DFT-LDA predicts that BeAg₂TiS₄ (I4̄2m) (remark: doubtful) has a low-frequency dielectric constant of 13.

r²SCAN+D3(BJ) predicts that orthorhombic ordered Si$_{0.75}$Ge$_{0.25}$O$_2$ (Pmmm) has a low-frequency dielectric constant of 11.

r2SCAN meta-GGA gives monoclinic Li$_2$LaYTe$_4$ (P2/m) a low-frequency dielectric constant of 23.

DFT (PBEsol) predicts that CsBaIrH6 (F-43m) has a low-frequency dielectric constant of 10.

r2SCAN meta-GGA gives monoclinic BiO$_2$ (dibismuth tetroxide) (C2/c) a low-frequency dielectric constant of 26.

r2SCAN meta-GGA gives tetragonal LiZnPO$_4$ (lithium zinc orthophosphate) (I$\bar{4}$) (+0.5% uniaxial strain along [100]) a low-frequency dielectric constant of 6.

DFT (PBEsol) gives AlSiCN (P3m1) (+2.4% biaxial strain in the (0001) plane) a low-frequency dielectric constant of 10.

DFT (PBEsol) gives monoclinic CsNO$_2$ (caesium nitrite) (C2) a low-frequency dielectric constant of 6.

r2SCAN meta-GGA predicts that rhombohedral Ca$_3$Ta$_2$O$_8$ (R$\bar{3}$m) has a low-frequency dielectric constant of 37.

DFT (PBEsol) gives cubic BaY$_2$O$_4$ (barium yttrium oxide) (Fd$\bar{3}$m) a low-frequency dielectric constant of 16.

DFT (PBEsol) gives cubic LiSrIrH$_6$ (F$\bar{4}$3m) a low-frequency dielectric constant of 15.

DFT (PBEsol) gives RaSnF6 (R-3) (at 6 GPa) a low-frequency dielectric constant of 8.